Within r2SCAN, hexagonal SrSnSi3O9 (P-6c2) is found to have an electrons per atom (filled shells, Sn 5s) of 0.6, a band centre from the valence band top (filled shells, Sn 5s) of -6.95 eV, an electrons per atom (filled shells, Sn 5p) of 0.9, a band centre from the valence band top (filled shells, Sn 5p) of -4.28 eV, an electrons per atom (filled shells, Si 3p) of 0.9 and a band centre from the valence band top (filled shells, Si 3p) of -4.29 eV. orthorhombic Ba2ZnGa3 (Fmmm) was studied in r2SCAN, where its electrons per atom (filled shells, Ba 5p) equals 6.0, its band centre from the Fermi level (filled shells, Ba 5p) equals -13.74 eV, its electrons per atom (filled shells, Zn 3d) equals 10, its band centre from the Fermi level (filled shells, Zn 3d) equals -7.18 eV, its electrons per atom (filled shells, Ga 4s) equals 1.3 and its band centre from the Fermi level (filled shells, Ga 4s) equals -6.05 eV. Within r2SCAN, PbLaPaO2 (I4mm) is found to have an interband ε2 (3 eV) of 8.9 and an interband ε2 (5 eV) of 5.9. In the lab, Ba2GdSbO6 (Fm-3m) shows a density of 7.054 g/cm³. rhombohedral Ba2GdSbO6 (R-3) was studied in r2SCAN, where its energy above hull equals 0.0 meV/atom, its cohesive energy equals 5.67 eV/atom, its density equals 7.05 g/cm³ and its formation energy with spin-orbit coupling equals -2.901 eV/atom. Within r2SCAN, cubic TiPdZnAl (F-43m) is found to have a plasma frequency of 4.40 eV, a rms Fermi velocity of 5.02 ×10⁵ m/s and a resistivity times mean free path of 12.9 ×10⁻¹⁶ Ω m². TlScSn2Cl8 (P-1) was studied in r²SCAN+rVV10, where its formation energy equals -1.63 eV per atom. Within r²SCAN+rVV10, CsKNaAs (P-3m1) is found to have an electrons per atom (filled shells, As 4p) of 4.8 and a band centre from the valence band top (filled shells, As 4p) of -0.40 eV. triclinic C7H14ClNS2Sn (P-1) was studied in r²SCAN+rVV10, where its mean Bader basin volume (N) equals 10.7 Å³, its mean Bader basin volume (H) equals 6.6 Å³, its mean Bader basin volume (Sn) equals 16.7 Å³, its mean Bader basin volume (C) equals 9.6 Å³, its mean Bader basin volume (S) equals 29.5 Å³ and its mean Bader basin volume (Cl) equals 34.2 Å³. tetragonal Fe3Sn (I4/mmm) was studied in r2SCAN, where its reflectance (450 nm) equals 50 %, its reflectance (550 nm) equals 48 %, its reflectance (633 nm) equals 53 % and its reflectance (650 nm) equals 55 %. tetragonal Rb2AgCuBr4Cl2 (I4/mmm) was studied in r²SCAN+U+rVV10, where its nearest neighbours (Ag–Cl) equals 2.42 Å, its nearest neighbours (Cu–Br) equals 2.43 Å and its nearest neighbours (Rb–Br) equals 3.64 Å. Within r²SCAN shifted to the HSE06 gap, AgCu2InF8 (I-4) is found to have a refractive index at 589 nm (across c) of 1.86 and a refractive index at 589 nm (along c) of 1.70. Within r²SCAN+rVV10, orthorhombic RbHgScTe3 (Cmcm) is found to have an energy above hull of 12 meV/atom, a cohesive energy of 3.24 eV/atom, a density of 5.98 g/cm³ and a formation energy with spin-orbit coupling of -1.030 eV/atom.